DFT results

crystal & space group & system & theory & remark & formation energy per atom [eV atom⁻¹] & observed \\
\hline
ordered GeS₀.₂₅Te₀.₂₅Se₀.₅ & Pm & - & LDA & doubtful: it includes the strain energy of another functional's geometry & -0.14 & - \\
ScCdInO₄ & R3m & - & PBEsol & doubtful: it includes the strain energy of another functional's geometry & -2.12 & - \\
ScYN₂ & C2 & - & PBEsol & doubtful: it includes the strain energy of another functional's geometry & -1.92 & - \\
Fe₂Co₃Ag₃ & P4mm & - & PBE & doubtful: it includes the strain energy of another functional's geometry & 0.26 & - \\
ordered Mg₁.₅Zn₁.₅Ga₀.₅Al₁.₅O₆ & Cm & - & LDA & doubtful: it includes the strain energy of another functional's geometry & -2.64 & - \\
ordered ScTaAl₁.₅Ga₀.₅Si₂ & C2 & - & PBE & - & -0.28 & - \\
ordered Hg₀.₈Zn₀.₂S & R3m & - & optB88-vdW & doubtful: it includes the strain energy of another functional's geometry & -0.50 & - \\
TaGeSi & C2 & - & PBEsol & - & -0.44 & - \\
HfZrTiMoSi8 & P2 & - & AM05 & - & -0.65 & - \\
VNbCN & P3m1 & - & SevenNet-0 (machine-learned potential) & - & -0.55 & - \\
WSBr & F-43m & - & PBE & - & -0.62 & - \\
BiSbI₆ & R3 & - & PET-OMat-S+D3(BJ) (machine-learned potential) & - & -0.73 & - \\
Cs₄H₄SeS₃O₁₆ & P1 & - & PBE & - & -1.37 & - \\
Ni₃Sn₃Bi & Cm & - & LDA & doubtful: it includes the strain energy of another functional's geometry & -0.22 & - \\
Mg₂AgZn & Fm3̄m & - & PBE+D3(BJ) & doubtful: it includes the strain energy of another functional's geometry & -0.16 & - \\
TiGeSi & F222 & - & SevenNet-0 (machine-learned potential) & - & -0.50 & - \\
Mg₅AlZn₂ & Amm2 & - & SevenNet-l3i5 (machine-learned potential) & - & -0.02 & - \\
ScSbSeTe2 & R3m & sheet, 1 layer & r2SCAN+D3(BJ) & - & -0.75 & - \\
orthorhombic SnSe & Pnma & - & rev-vdW-DF2 & - & -0.48 & formation enthalpy -88.7 kJ/mol \\
ordered AlAs₀.₂₅P₀.₇₅ & P4̄3m & - & LAK & - & -0.71 & - \\
Cd₅AgIn₂ & I4/mmm & - & SevenNet-0 (machine-learned potential) & - & 0.02 & - \\
Hf₃S₃TeSe₂ & P31m & - & PBE+D3(BJ) & - & -1.42 & - \\
Pd₄AuAgSn₄ & Pm & - & LDA & - & -0.40 & - \\
BaLaBiCl₈ & C2 & - & AM05 & - & -1.95 & - \\